Computed values

We ran WC on LiCu2 in P-3m1, trigonal (in the unit cell of LiAg2) and found that its electronic DOS in a window of about ±0.2 eV centered on the Fermi energy is 0.357 states/eV per atom and its mean Fermi speed is 8.789 10⁵ m/s. When Co2OTe in P21/m is calculated with PBE+U, the electronic DOS in a window of about ±0.2 eV centered on the Fermi energy is 0.386 states/eV per atom and the maximum local spin moment is 2.280 Bohr magnetons. We ran DFT (PBE) on theta-Ga2Cu in P4/mmm (on the lattice of Al2Cu) and found that its electronic DOS in a window of about ±0.2 eV centered on the Fermi energy is 0.337 states/eV per atom. When Mn2NiAgSb2 in R3m, rhombohedral is calculated with DFT (PBEsol), the electronic DOS in a window of about ±0.2 eV centered on the Fermi energy is 0.307 states/eV per atom, the DOS spin polarization near E_F is 17.89 % and the maximum local spin moment is 3.867 Bohr magnetons. When ZrPt2NiGe4 in Pm, monoclinic (uniaxially strained by +2% along [010], zero transverse strain) is calculated with DFT (PBEsol), the electronic DOS in a window of about ±0.2 eV centered on the Fermi energy is 0.514 states/eV per atom, the energy difference ΔE with respect to the unstrained lattice is 3.417 meV atom⁻¹ and the axial stress under uniaxial loading (tensile positive) is 3.408 GPa. When AuIn2 in R3m, rhombohedral is calculated with rSCAN, the electronic DOS in a window of about ±0.2 eV centered on the Fermi energy is 0.419 states/eV per atom and the mean Fermi speed is 11.12 10⁵ m/s. We ran DFT (LDA) on TiN (in the unit cell of InN) and found that its electronic DOS in a window of about ±0.2 eV centered on the Fermi energy is 0.619 states/eV per atom and its mean Fermi speed is 5.213 10⁵ m/s. We ran PW91 on WMo in Cmme, orthorhombic (ε_biax = +0.75% in the (001) plane) and found that its electronic DOS in a window of about ±0.2 eV centered on the Fermi energy is 0.562 states/eV per atom and its mean Fermi speed is 7.341 10⁵ m/s. We ran DFT (PBEsol) on AuCuSn2 in P-3m1, trigonal (ε_[1-100] = +3%, uniaxial) and found that its electronic DOS in a window of about ±0.2 eV centered on the Fermi energy is 0.323 states/eV per atom, its energy difference ΔE with respect to the unstrained lattice is 2.509 meV atom⁻¹ and its axial stress under uniaxial loading (tensile positive) is 1.597 GPa. When CdSnSeTe in P3m1, trigonal (in the unit cell of CdZnSeTe) is calculated with DFT (PBE), the electronic DOS in a window of about ±0.2 eV centered on the Fermi energy is 0.201 states/eV per atom and the mean Fermi speed is 5.311 10⁵ m/s. We ran DFT (LDA) on Hf2ZrCr2N5 in R3m, rhombohedral (ε_biax = +1.5% in the (0001) plane) and found that its electronic DOS in a window of about ±0.2 eV centered on the Fermi energy is 0.415 states/eV per atom, its DOS spin polarization near E_F is 11.80 % and its maximum local spin moment is 1.940 Bohr magnetons. We ran DFT (PBEsol) on nickeline (NiAs) and found that its electronic DOS in a window of about ±0.2 eV centered on the Fermi energy is 0.553 states/eV per atom, its mean Fermi speed is 5.823 10⁵ m/s and its temperature of fusion (T_fus) is 1164 K. Measurements on NiAs (P63/mmc) find a melting point of 967 °C (hexagonal).